First-principles data

At the PBE0-D3(BJ)/SMD//B3LYP-D4 with 12 explicit outer waters level, the aqueous half-reaction [TiOF4]²⁻ + H2O + H⁺ + e⁻ ⇌ [TiF4(OH)(H2O)]²⁻ (remark: the method's mean absolute error on like measurements is 0.19 V) shows a standard reduction potential vs SHE of -0.31 V. According to ωB97M-V/SMD//B3LYP-D4 with no outer waters, the aqueous half-reaction [TeOF(OH)4]⁻ + 2 H⁺ + 2 e⁻ ⇌ [TeOF(OH)2]⁻ + 2 H2O (remark: this method missed its lab check; the method's mean absolute error on like measurements is 0.49 V) has a standard reduction potential vs SHE of 1.05 V.